Calculations on the removal of one surface atom as Ru(g) on Ru(0001), with a quarter layer of O in hcp hollows (2×2) (1.01 nm² surface cell) with rev-vdW-DF2//r²SCAN+rVV10 (remark: not checked against measurements; an upper bound) yield a removal energy at the easiest site found, with any ligands taken from the surface of 8.07 eV. With r²SCAN+rVV10, we obtain for the removal of one surface atom as HfF4(g) on rearranged bare monoclinic HfO2(001) after adsorption of 5.7 HF/nm² (1.05 nm² surface cell) (remark: not checked against measurements; a rebuilt layer, which a real surface needn't reach; an upper bound) a removal energy at the easiest site found, with any ligands taken from the surface of 5.86 eV. Calculations on the removal of one surface atom as SiF(g) on Cl-terminated Si(111) (one Cl per top Si atom) with 2.6 Cl per nm² replaced by F (1.15 nm² surface cell) with rev-vdW-DF2//r²SCAN+rVV10 (remark: not checked against measurements; an upper bound) yield a removal energy at the easiest site found, with any ligands taken from the surface of 5.56 eV. Calculations on the removal of one surface atom as AlH(g) on bare Al(100) following hydrogen adsorption, 25.1 × 10¹⁴ cm⁻² H added (1.27 nm² surface cell) with r²SCAN+rVV10 (remark: not checked against measurements; a rebuilt layer, which a real surface needn't reach; an upper bound) yield a removal energy at the easiest site found, with any ligands taken from the surface of 3.45 eV. With rev-vdW-DF2//r²SCAN+rVV10, we obtain for the removal of one surface atom as Pd(g) on bare Pd(111) following hydrogen adsorption, 3.8 × 10¹⁴ cm⁻² H added (0.79 nm² surface cell) (remark: not checked against measurements; an upper bound; its electronic state is in doubt; r2SCAN+rVV10's magnetism here may be an artefact) a removal energy at the easiest site found, with any ligands taken from the surface of 5.04 eV. Calculations on the removal of one surface atom as InF3(g) on initially bare amorphous InGaZnO4, after replacing 3.4 O per nm² by 2 F each (1.16 nm² cell) with RPBE//r²SCAN+rVV10 (remark: not checked against measurements; a rebuilt layer, which a real surface needn't reach; an upper bound; one patch of a glass that a learned potential made) yield a removal energy at the easiest site found, with any ligands taken from the surface of 4.63 eV. Calculations on the removal of one surface atom as SnCl4(g) on initially bare (110)-oriented rutile SnO2 after a surface uptake of 3.1 × 10¹⁴ HCl/cm² (1.29 nm² surface cell) with r²SCAN+rVV10 (remark: not checked against measurements; an upper bound; sensitive to the slab's thickness) yield a removal energy at the easiest site found, with any ligands taken from the surface of 8.07 eV. With RPBE//r²SCAN+rVV10, we obtain for the removal of one surface atom as PtCl4(g) on initially bare Pt(110), after adsorbing 9.2 Cl per nm² (0.87 nm² cell) (remark: not checked against measurements; an upper bound) a removal energy at the easiest site found, with any ligands taken from the surface of 1.46 eV. Calculations on the removal of one surface atom as CuI(g) on bare Cu(100) following iodine adsorption, 7.9 × 10¹⁴ cm⁻² I added (1.01 nm² surface cell) with RPBE//r²SCAN+rVV10 (remark: not checked against measurements; a rebuilt layer, which a real surface needn't reach; an upper bound) yield a removal energy at the easiest site found, with any ligands taken from the surface of 1.42 eV. With r²SCAN+rVV10, we obtain for the removal of one surface atom as YCl3(g) on HCl-adsorbed bixbyite Y2O3(111) (4.6 HCl/nm², initially bare) (1.94 nm² surface cell) (remark: not checked against measurements; a rebuilt layer, which a real surface needn't reach; an upper bound) a removal energy at the easiest site found, with any ligands taken from the surface of 6.86 eV. Calculations on the removal of one surface atom as ZnCl2(g) on wurtzite ZnO(10-10) (initially clean) at a coverage of 1.5 HCl/nm² (1.34 nm² surface cell) with rev-vdW-DF2//r²SCAN+rVV10 (remark: not checked against measurements; an upper bound) yield a removal energy at the easiest site found, with any ligands taken from the surface of 3.13 eV. With RPBE//r²SCAN+rVV10, we obtain for the removal of one surface atom as H2O(g) on initially bare α-quartz SiO2(0001), closed by siloxane bridges, after adsorbing 3.5 HCl per nm² (1.44 nm² cell) (remark: not checked against measurements; a rebuilt layer, which a real surface needn't reach; an upper bound) a removal energy at the easiest site found, with any ligands taken from the surface of 0.66 eV. Calculations on the removal of one surface atom as H2O(g) on amorphous Al2O3 with 2.7 HF nm⁻² adsorbed on the clean surface (1.11 nm² surface cell) with rev-vdW-DF2//r²SCAN+rVV10 (remark: not checked against measurements; a rebuilt layer, which a real surface needn't reach; an upper bound; one patch of a glass that a learned potential made) yield a removal energy at the easiest site found, with any ligands taken from the surface of 2.96 eV. Calculations on the removal of one surface atom as TiF4(g) on initially bare TiN(100), after adsorbing 5.6 F per nm² (0.71 nm² cell) with rev-vdW-DF2//r²SCAN+rVV10 (remark: not checked against measurements; an upper bound) yield a removal energy at the easiest site found, with any ligands taken from the surface of 4.04 eV. Calculations on the removal of one surface atom as GeBr(g) on initially bare Si0.5Ge0.5(100), with buckled dimers (p(2×2)), after adsorbing 8.2 Br per nm² (1.23 nm² surface cell) with HSE06//r²SCAN+rVV10 (remark: not checked against measurements; a rebuilt layer, which a real surface needn't reach; an upper bound; its electronic state is in doubt; one random arrangement of the alloy) yield a removal energy at the easiest site found, with any ligands taken from the surface of 3.00 eV. Calculations on the removal of one surface atom as GeCl2(g) on initially bare Ge(100), with buckled dimers (p(2×2)), after adsorbing 6.3 HCl per nm² (1.28 nm² cell) with HSE06//r²SCAN+rVV10 (remark: not checked against measurements; a rebuilt layer, which a real surface needn't reach; an upper bound) yield a removal energy at the easiest site found, with any ligands taken from the surface of 0.51 eV. With rev-vdW-DF2//r²SCAN+rVV10, we obtain for the removal of one surface atom as GaF3(g) on restructured clean β-Ga2O3(010) after a surface uptake of 10.2 HF nm⁻² (1.37 nm² surface cell) (remark: not checked against measurements; a rebuilt layer, which a real surface needn't reach; an upper bound) a removal energy at the easiest site found, with any ligands taken from the surface of 4.26 eV. Calculations on the removal of one surface atom as InH(g) on initially clean InP(110) after adsorption of 5.4 H atoms per nm² (1.47 nm² surface cell) with rev-vdW-DF2//r²SCAN+rVV10 (remark: not checked against measurements; an upper bound) yield a removal energy at the easiest site found, with any ligands taken from the surface of 3.57 eV. Calculations on the removal of one surface atom as Ni(g) on initially clean NiAl(110) after adsorption of 17.3 Cl atoms per nm² (0.92 nm² surface cell) with r²SCAN+rVV10 (remark: not checked against measurements; a rebuilt layer, which a real surface needn't reach; an upper bound; r2SCAN+rVV10's magnetism here may be an artefact) yield a removal energy at the easiest site found, with any ligands taken from the surface of 4.94 eV. With RPBE//r²SCAN+rVV10, we obtain for the removal of one surface atom as GaCl(g) on initially clean GaAs(110) after adsorption of 5.9 Cl atoms per nm² (1.35 nm² surface cell) (remark: not checked against measurements; a rebuilt layer, which a real surface needn't reach; an upper bound) a removal energy at the easiest site found, with any ligands taken from the surface of 1.19 eV. Calculations on the removal of one surface atom as AlCl3(g) on AlN(0001), with NH2 on three in four of the top Al atoms and NH3 on the rest, after replacing 3.0 NH2 per nm² by Cl (1.00 nm² cell) with r²SCAN+rVV10 (remark: not checked against measurements; an upper bound; the polar slab has an unscreened field) yield a removal energy at the easiest site found, with any ligands taken from the surface of 7.87 eV. With HSE06//r²SCAN+rVV10, we obtain for the removal of one surface atom as InCl3(g) on initially bare In2O3(111) slab in the bixbyite structure with 6.8 O/nm² removed and 2 Cl added in place of each (1.78 nm² surface cell) (remark: not checked against measurements; a rebuilt layer, which a real surface needn't reach; an upper bound) a removal energy at the easiest site found, with any ligands taken from the surface of 0.67 eV.